Q: What does PBEsol ΔSCF on r²SCAN+rVV10 geometries give for a surface O atom (bonded to H and Si, and to La of the adsorbate; 0.1 Å above the adsorbate-free surface's top heavy atom) beside intact adsorbed LaCp3 on silanol-terminated SiO2 (α-cristobalite, (101) face) with 4.9 single ≡Si–OH sites per nm² (0.61 nm⁻² coverage) (remark: its lab check passed, but had no case like this)?
A: The O 1s core-electron binding energy (CEBE) from the adsorbate-free substrate's vacuum level on a scale anchored to one measured line is 538.66 eV and the O 1s CLS relative to the substrate component is 0.72 eV.